{"compound": "Bi2In3S7", "space_group": "Cmc21", "method": "r2SCAN+rVV10", "bulk modulus B [GPa]": 60}
{"compound": "Sc7V9O24(11-3)", "space_group": "P1, triclinic", "method": "r2SCAN+U", "remark": "with the H2O split", "ΔE_ads(H2O) at a metal/metalloid cation site [eV]": -1.89, "cation-site adsorption energy of H2O relative to that of NH3 [eV]": -0.87}
{"compound": "BaGdCuSe3", "space_group": "Cmcm, orthorhombic", "method": "r2SCAN+rVV10", "highest magnetic moment on any atom [μ_B]": 6.97, "μ_0M_s [T]": 0.00, "lowest energy among non-FM spin configurations, referenced to FM [meV per magnetic atom]": -1}
{"compound": "Ag2HgSnTe3S", "space_group": "Cm", "method": "r²SCAN", "ion-clamped dielectric constant (r²SCAN)": 12.56}
{"compound": "wurtzite-stannite Cu2CdGeS4", "space_group": "Pmn21, orthorhombic", "method": "the study of doping limits (r2SCAN, against HSE06's band edges)", "n-type dopability limit below the conduction-band minimum (CBM) [eV]": 0.61, "p-type doping limit above the VBM [eV]": 0.17}
{"compound": "La4Al3O10", "space_group": "I4/mmm, tetragonal", "method": "r²SCAN", "shear elastic modulus [GPa]": 113, "Young's modulus E [GPa]": 284}
{"compound": "Pr24Mg7Hf", "space_group": "P4/mmm", "method": "r²SCAN", "remark": "4f moments left out", "total magnetic moment per atom [μ_B/atom]": 0.0}
{"compound": "CdGaON", "space_group": "Pca21, orthorhombic", "system": "K substitutional on Cd", "method": "the study of a defect in DD-RSH-CAM (with r2SCAN's lattice and size correction)", "depth of the deepest CTL from the closest band edge (DD-RSH-CAM functional) [eV]": 0.38}